We ran r²SCAN on Zn₄La₃Ge₄ (Immm) and found that its abs. cross section per particle volume (small sphere in water, 400–700 nm) is 11 μm²/μm³ and its abs. cross section per particle volume (small sphere in water, 700–1350 nm) is 5.0 μm²/μm³.

We ran r²SCAN on Sc₆C₂ON₂ (C2/m) and found that its abs. cross section per particle volume (small sphere in water, 400–700 nm) is 14 μm²/μm³ and its abs. cross section per particle volume (small sphere in water, 700–1350 nm) is 4.9 μm²/μm³.

We ran r²SCAN on Zn₆PtSr₂ (P3̄m1) and found that its abs. cross section per particle volume (small sphere in water, 400–700 nm) is 21 μm²/μm³ and its abs. cross section per particle volume (small sphere in water, 700–1350 nm) is 4.0 μm²/μm³.

We ran r²SCAN+rVV10 on TaTi₃Te₈ (R3̄m) and found that its abs. cross section per particle volume (small sphere in water, 400–700 nm) is 13 μm²/μm³ and its abs. cross section per particle volume (small sphere in water, 700–1350 nm) is 9.3 μm²/μm³.